Computed values

C11b Ti2Pd, -0.75% uniaxial strain along [100]
functional: PBEsol
remark: without LO-TO splitting
ω_max(Γ): 320 1/cm

Al1 B1 O4 Zn1 (I-4, tetragonal), +1.6% biaxial strain in the (001) plane, other dimensions held
functional: r2SCAN+D4
remark: without LO-TO splitting
ω_max(Γ): 917 1/cm

HfAgCu4 intermetallic (F-43m, cubic)
functional: PBEsol
remark: without LO-TO splitting
ω_max(Γ): 343 1/cm

Cd1 Se2 Sn2 Te1 (P3m1, trigonal), -3% biaxial strain in the (0001) plane
functional: PBEsol
remark: without LO-TO splitting
ω_max(Γ): 154 1/cm

calcium aluminum antimonide CaAl2Sb2 (R-3m, rhombohedral)
functional: PBEsol
remark: without LO-TO splitting
ω_max(Γ): 396 1/cm

hafnium germanate (P2_12_12, orthorhombic)
functional: PBEsol
remark: without LO-TO splitting
ω_max(Γ): 761 1/cm

LaAuCu2 (R3m)
functional: HSE06
remark: without LO-TO splitting
ω_max(Γ): 177 1/cm

WMoIrRu intermetallic (Pmmm, orthorhombic)
functional: PET-OMat-S (machine-learned potential)
remark: without LO-TO splitting
ω_max(Γ): 192 1/cm

Hf3LiAl2 (P4/mmm)
functional: r2SCAN
remark: without LO-TO splitting
ω_max(Γ): 382 1/cm

ordered Mg0.2Cd0.4Hg0.4Se (R3m, rhombohedral)
functional: PET-OMat-S (machine-learned potential)
remark: without LO-TO splitting
ω_max(Γ): 277 1/cm

K4OBrI (I4mm)
functional: SevenNet-l3i5 (machine-learned potential)
remark: without LO-TO splitting
ω_max(Γ): 257 1/cm

Ag1 As2 In3 S2 (P-4m2, tetragonal), at 1.5 GPa
functional: r2SCAN
remark: without LO-TO splitting
ω_max(Γ): 296 1/cm

ordered AlP0.5As0.5 (P3m1, trigonal), +3% uniaxial strain along [0001]
functional: PBEsol
remark: without LO-TO splitting
ω_max(Γ): 407 1/cm

BaCaCuAg intermetallic (Amm2, orthorhombic)
functional: PBEsol
remark: without LO-TO splitting
ω_max(Γ): 155 1/cm

Rb2PbF2Cl2 (I4/mmm)
functional: HSE06
remark: without LO-TO splitting
ω_max(Γ): 189 1/cm

TiCo2Ga intermetallic (Fm-3m, cubic)
functional: r2SCAN
remark: without LO-TO splitting
ω_max(Γ): 273 1/cm